DFT-LDA run on ordered BiSbSe0.5Te2.5 [C2/m, monoclinic] finished: E_f = -0.18 eV per atom
optB88-vdW run on ordered BaZr0.5Ti0.5O3 [Fm-3m, cubic], +0.75% uniaxial strain along [111] finished: E_strain = 0.632 meV per atom, uniaxial stress σ (positive in tension) = 1.921 GPa
DFT (PBEsol) run on AgInTe2 [I-42m], -0.5% biaxial strain in the (110) plane (remark: doubtful) finished: average ε_∞ = 9.892, static refractive index n(0) averaged over directions = 3.145; vs experiment: unstrained AgInTe2 (I-42d): electronic permittivity 6.48 (300 K, E perpendicular to [111]); unstrained AgInTe2 (chalcopyrite, I-42d): refractive index 3.4
MACE-MPA-0 (machine-learned potential) run on K2AgOBr [P4/mmm, tetragonal] finished: C44 = 10.64 GPa, Poisson's ratio from the Hill-averaged bulk and shear moduli = 0.253, longitudinal sound velocity v_l (polycrystalline) = 3.521 km s⁻¹, isotropic aggregate V_S = 2.026 km s⁻¹, Debye temperature from elastic constants = 224.3 K